Computed values

orthorhombic H4SrZn in Cmc21 / DFT-r2SCAN / net magnetic moment 0.00 μB/atom
rhombohedral CdSb2Se4 in R-3m / r²SCAN+rVV10 / net magnetic moment 0.00 μB/atom